Calculated properties

Q: What does PBEsol give for tetragonal V<sub>5</sub>Pd<sub>2</sub> (I4/mmm) (with the lattice vectors of Ta<sub>5</sub>Pd<sub>2</sub>)?
A: The density of states within about 0.2 eV of the Fermi level is 1.258 states/eV per atom.

Task: estimate the PBEsol result for tetragonal La<sub>4</sub>ZrN<sub>5</sub> (I4/m).
Answer: density of states within about 0.2 eV of the Fermi level 0.207 states/eV per atom, shear modulus (Hill average) 75.78 GPa, Young's modulus (Hill average) 193.3 GPa, elastic constant C11 251.1 GPa, elastic constant C12 98.89 GPa and elastic constant C13 89.86 GPa

Task: estimate the LDA result for hexagonal NbS<sub>2</sub> (P6<sub>3</sub>mc).
Answer: density of states within about 0.2 eV of the Fermi level 0.623 states/eV per atom

Q: What does HSE06 give for trigonal Ni<sub>2</sub>AuIn<sub>2</sub> (P3m1)?
A: The density of states within about 0.2 eV of the Fermi level is 0.355 states/eV per atom.

Task: estimate the HISS result for tetragonal HfTiZr<sub>4</sub>Ga<sub>4</sub> (P4/m).
Answer: density of states within about 0.2 eV of the Fermi level 0.375 states/eV per atom, spin polarisation near the Fermi level 1.09 % and largest spin moment on one atom 1.599 μB

Task: estimate the MVS result for α-SnO (P4/nmm) (-2.4% uniaxial deformation along [110]).
Answer: density of states within about 0.2 eV of the Fermi level 0.054 states/eV per atom

Q: What does LDA give for rhombohedral Mg<sub>2</sub>InN (R-3m)?
A: The density of states within about 0.2 eV of the Fermi level is 0.237 states/eV per atom, the mean Fermi velocity is 6.680 10⁵ m/s, the shear modulus (Hill average) is 37.40 GPa, the Young's modulus (Hill average) is 95.34 GPa, the elastic constant C11 is 186.0 GPa and the elastic constant C12 is 50.07 GPa.

Q: What does HSE06 give for monoclinic VRe (P2<sub>1</sub>/m) (shear strain of +3% between the [010] and [100] directions)?
A: The density of states within about 0.2 eV of the Fermi level is 0.403 states/eV per atom and the mean Fermi velocity is 6.407 10⁵ m/s.